crystal, space group, method, energy relative to the P6222 structure [meV/atom]
alpha-cristobalite SiO2, P41212, DFT-PBE, -11.97